Crystal & Case & Functional & Spin density integrated over the atom's Voronoi cell [electrons] \\
\hline
c-Si & Zn-Fe pair (Zn_Si–Fe_i), charge 0, spin 2, about Cs symmetry, nucleus: Si with 4 Si at 2.36 to 2.41 Å and 1 Fe at 2.75 Å, 2.75 Å from the atom with the most spin & r²SCAN on HSE06 geometries & 0.030 \\